First-principles data

r2SCAN+rVV10 predicts that dichlorobis(cyclopentadienyl)hafnium adsorbed on a full inhibitor layer of bis(dimethylamino)dimethylsilane (bound by SiMe2(NMe2)2 → SiC4H12N* + C2H6N*; 1.3 per nm²), less one molecule per cell, on bare (110) face of tungsten (1.48 nm² cell) has a shortest carbon–tungsten distance, from the molecule to the surface of 2.14 Å, a Hf height of the precursor above the pristine layer's top heavy atom of 0.8 Å and a q_Bader of the adsorbed molecule of -1.28 e.